Within DFT-PBEsol, HfNb₆Mo₅ (P4/mmm) is found to have a bulk modulus B of 206 GPa.

Within r2SCAN+rVV10, NaVO₃ (112̄6) (R3̄) is found to have a surface energy σ of 0.63 J/m².

VTcN₄H₄ (Pbcm) was studied in r2SCAN+rVV10, where its net spin moment equals 0.00 μ_B/atom.

Mg₆Ti₃O₅N₄ (P3̄m1) was studied in DFT-r2SCAN, where its mean atomic volume equals 9.4 A^3/atom.

Pd₅Au₂O₈ (110) (P2₁/c) was studied in DFT-r2SCAN (remark: may be polar), where its surface energy σ equals 1.11 J/m².

LiCa₂MgN₂ (R3m) was studied in DFT-r2SCAN, where its rigidity modulus equals 21 GPa and its modulus of elasticity in tension equals 55 GPa.

Within Boltzmann transport at a constant relaxation time (r2SCAN's bands fitted to HSE06's, with spin-orbit coupling), WB₄ (P6₃/mmc) (temperature: 600, bands: hse06, doping: 20) is found to have a CRTA Seebeck coefficient α at an n-type carrier density of 10²⁰ cm⁻³ and 600 K of -11 μV K⁻¹, an electron conductivity effective mass m*c (n = 10²⁰ cm⁻³, T = 600 K) of 0.16 m_e, an n-type Nv*K* at 600 K and a carrier density of 10²⁰ cm⁻³ of 14.7, a constant-relaxation-time thermoelectric power for 10²⁰ holes/cm³ at 600 K of -5 μV K⁻¹, a p-type conductivity mass at 600 K and a doping level of 10²⁰ cm⁻³ of 0.22 m_e and a p-type Fermi surface complexity factor Nv*K* at 10²⁰ cm⁻³ and 600 K of 12.5.

Sc₂SnSe₆ (P3̄1m) was studied in r2SCAN+rVV10, where its E_f equals -1.04 eV/atom.

The (001) surface of Mo2TcSi (P42/mmc) was studied in DFT-r2SCAN, where its work function equals 4.53 eV.

YTe₂S (Cmcm) was studied in r2SCAN+rVV10, where its net spin moment equals 0.00 μ_B/atom.

Ga2GeTe (I-42d) was studied in DFT-r2SCAN, where its rigidity modulus equals 33.6 GPa and its modulus of elasticity in tension equals 83.3 GPa.

The (150) surface of Sr2MgBi2 (Cmc21) was studied in r2SCAN+rVV10, where its surface energy σ equals 0.70 J/m².

Within DFT-r2SCAN, Li₂La₂PdPt₃O₈ (Pmm2) is found to have a net spin moment of 0.00 μ_B/atom.

Within DFT-r2SCAN, Li₃Rh (Pnma) is found to have a rigidity modulus of 15 GPa and a modulus of elasticity in tension of 39 GPa.

Within DFT-HSE06, spinel MgRh₂O₄ is found to have a theoretical minimum direct band gap of 3.12 eV.

L10 MnPd (u: 8.0, j: 1.1, double counting: fixed, bands: r2scan, kelvin: 600, wavelength: 5000) was studied in r2SCAN+DMFT at 600 K with U = 8 eV, J = 1.1 eV and a fixed double counting, paramagnetic, from the conductivity under 0.5 eV, where its effective plasma frequency ωp from the DMFT optical spectral weight below 0.5 eV equals 4.06 eV.

Within r2SCAN, from the optical spectrum, BaAg₆Mg₂Ge₄O₁₂ (C2/m) is found to have a conduction-electron plasma energy of 3.50 eV.

Within r2SCANh, Sn3GeS4 (R3) is found to have a mean atomic volume of 25.3 A^3/atom.

Within DFT-r2SCAN, HfTaCN (R3̄m) is found to have a net spin moment of 0.00 μ_B/atom.

Within DFT-r2SCAN, La3Cu3BiSb3 (C2) is found to have a κ_lat along the a axis at room temperature from the phonon Boltzmann equation in r2SCAN of 2.21 W m-1 K-1, a lattice thermal conductivity along the b axis at room temperature (BTE, r2SCAN) of 2.10 W m-1 K-1, a κL,c(300 K) from DFT (r2SCAN) + phonon BTE of 2.20 W m-1 K-1, a phonon mean free path at which the normalized cumulative κL reaches 0.5 (BTE with r2SCAN, T = 300 K) of 31.3 nm, a Tr(κL)/3 of the isotopically pure material at room temperature (BTE, r2SCAN functional) of 2.19 W m-1 K-1 and a 4ph scattering rate Γ_4ph normalised by the total rate for heat-carrying modes at room temperature (BTE with r2SCAN force constants) of 5.5 %.

ordered Ge₀.₂₅Si₀.₇₅C (I4̄2m) was studied in DFT-HSE06, where its theoretical band gap equals 2.35 eV.

Sc₄Si₇ (Fmm2) was studied in DFT-r2SCAN, where its Ep,mid/Ep,max of the three principal plasma energies equals 0.98, its flat-surface solar absorptance equals 39 %, its T_vis (daylight, 10 nm thick film) equals 18 %, its localized surface plasmon resonance quality factor −ε1/ε2 at 633 nm equals 0.04, its spectral reflectance at 633 nm equals 60 % and its difference in reflectivity between polarization directions at a wavelength of 633 nm equals 4 points.

CaAg₂GeTe₄ (I4̄2m) was studied in DFT-HSE06, where its net spin moment equals 0.00 μ_B/atom.

D019 WIr₃ (P6₃/mmc) was studied in r2SCAN, quasi-harmonic to first order, where its mean linear thermal expansion coefficient at room temperature from r2SCAN equals 5.7 ×10⁻⁶ K⁻¹, its mean αL (r²SCAN, 300–1000 K) equals 6.0 ×10⁻⁶ K⁻¹, its thermodynamic Gruneisen parameter γth at room temperature from the r2SCAN meta-GGA equals 2.32 and its thermal pressure coefficient αK_T at room temperature calculated with r²SCAN equals 6.43 MPa/K.

CaTm₃HO₂F₆ (P2₁/m) was studied in DFT-r2SCAN, where its E_f equals -3.91 eV/atom.

Within r2SCAN+rVV10, CsCdAs (P6₃/mmc) is found to have a rigidity modulus of 19 GPa and a modulus of elasticity in tension of 47 GPa.

InBi (P6̄m2) was studied in r2SCAN+rVV10, where its rigidity modulus equals 20 GPa and its modulus of elasticity in tension equals 52 GPa.

Ti₅V₂O₁₃ (P1̄) was studied in r2SCAN+U, where its rigidity modulus equals 102 GPa and its modulus of elasticity in tension equals 262 GPa.

The (001) surface of Y3NiRh2 (Pnma) (no spin) was studied in DFT-r2SCAN, where its surface energy σ equals 1.28 J/m².

Within r2SCAN+U, Ni₅SiO₈ (C2/m) is found to have a mean atomic volume of 9.7 A^3/atom.

MgSiF₆ (P312) was studied in DFT-r2SCAN, where its net spin moment equals 0.00 μ_B/atom.

Within DFT-r2SCAN, Co3Be13Al2 (I-4m2) (spin-orbit: if heavy) is found to have a phonon-limited resistivity at room temperature along the most conductive direction (r2SCAN, with any spin-orbit correction) of 18.86 μΩ cm, a maximum-to-minimum directional resistivity ratio from r2SCAN with any spin-orbit coupling correction of 1.17, a ρph(77 K) from Ziman's formula (r2SCAN, with any SOC correction) of 0.79 μΩ cm, a temperature coefficient of resistivity (TCR) due to electron-phonon scattering at room temperature of 0.520 % per K, a Drude relaxation time at room temperature (r2SCAN, with any spin-orbit correction) of 25.4 fs and a plasma frequency (r2SCAN, with any SOC correction) of 3.12 eV.